crystal  functional  result
interfacial Si hop in Si(110)/SiO₂ (model C, path Si³⁺-O-Si⁴⁺, across #33, Si-O-Si = 156°, strain = -4.0%)  PET-MAD (a learned potential)  energy of formation relative to the atom in the silicon crystal 4.26 eV; migration barrier E_m 1.51 eV
Ge migration along O-Ge-O (Ge replacing Si⁴⁺) at the Si(001)/SiO₂ interface under +3.0% strain (model A, around site 1, Si-O-Si angles 118° and 132°)  PET-MAD (a learned potential)  energy of formation relative to the atom in the silicon crystal 1.94 eV; reaction energy ΔE for the diffusion step 0.228 eV